DFT results

unsupported (101) nanosheet comprising 2 cationic layers of t-HfO2 (P42/nmc), indexed on a 3.6 × 3.6 × 5.2 Å cell, in-plane lattice relaxed, with areas as cut, bare / r2SCAN+rVV10 (remark: not checked against measurements) / parent bulk phase energy with the monoclinic (P21/c) bulk set to zero 127.8 meV per cation
a free-standing (111) film of 5 cation layers cut from non-polar orthorhombic (Pbcn) ZrO2, indexed on a 5.0 × 5.6 × 5.2 Å cell, with 2 × (O replaced by 2 F) on each face per 48 Å² cell / r2SCAN+rVV10 (remark: not checked against measurements) / parent bulk phase energy with the monoclinic (P21/c) bulk set to zero 142.5 meV per cation